DFT results

rearranged form of bare monoclinic HfO2(001), then modified (O replaced by 2 Cl: 5.7 per nm²), recoil ejection of HfCl from the surface, kick along the outward normal to the group HfCl as a whole, which has 2 Hf-O and 3 Hf-Cl bonds to the surface and whose Hf lies 2.26 Å below the highest atom, 1.06 nm² cell at 0 K by DFT (r2SCAN) => mean length of its Hf-O bonds to the surface (before the kick) 2.04 Å, mean length of its Hf-Cl bonds to the surface (before the kick) 2.52 Å, Hf-Cl bond length within the group (before the kick) 2.33 Å, total Bader charge of the group (before the kick) 1.86 e, Bader charge of the kicked Hf (before the kick) 2.47 e, mean Bader charge of the Cl bonded to it (before the kick) -0.66 e